DFT results

According to GGA-PBEsol, a Se-on-Cl substitution (SeCl) (next to 4 Br, 4 Cl and 3 La) in ordered LaCl₁.₅Br₁.₅ (space group No. 6) (8.33% Se) has a total magnetic moment per cell of 1 Bohr magnetons and a highest spin moment of any atom of 0.450 Bohr magnetons. According to MS2, a neutral vacancy on the Hf sublattice (VHf) (site 1 of 2) in hafnium carbide HfC (space group No. 186) (32-atom cell) (remark: doubtful) has a total magnetic moment per cell of 2 Bohr magnetons. At the GGA-PBE level, a neutral Se-on-Ga antisite (SeGa) (next to 1 Ga and 3 Te) in a sheet of ordered GaTe₀.₅Se₀.₅ (64-atom cell) shows a total magnetic moment per cell of 1 Bohr magnetons and a highest spin moment of any atom of 0.196 Bohr magnetons. According to r²SCAN, a K-on-Ba substitution (KBa) in barium calcium tungsten oxide Ba₂CaWO₆ (space group No. 87) (1 in 6) has a total magnetic moment per cell of 1 Bohr magnetons and a highest spin moment of any atom of 0.092 Bohr magnetons. At the DFT-LDA level, Sb substituting for Sn (site 1 of 2) in Zr2Sn2S7Se (space group P3m1) (16.7% Sb) (remark: doubtful) shows a total magnetic moment per cell of 0.103 Bohr magnetons and a highest spin moment of any atom of 0.014 Bohr magnetons. According to r²SCAN, a neutral F interstitial defect (Fᵢ) in bct C (space group No. 139) (32-atom cell) (remark: doubtful) has a total magnetic moment per cell of 0.907 Bohr magnetons. At the DFT-LDA level, a neutral vacancy on the Zn sublattice (VZn) (site 1 of 2) in magnesium zinc telluride MgZn₂Te₃ (space group No. 115) (24-atom cell) (remark: doubtful) shows a total magnetic moment per cell of 0.163 Bohr magnetons and a highest spin moment of any atom of 0.066 Bohr magnetons. At the r2SCAN+rVV10 level, a neutral vacancy on the In sublattice (VIn) in a sheet of indium telluride InTe (36-atom cell) (remark: doubtful: the moment doesn't fit the electron count, so bands are partly filled on this k-mesh) shows a total magnetic moment per cell of 0.814 Bohr magnetons and a highest spin moment of any atom of 0.020 Bohr magnetons.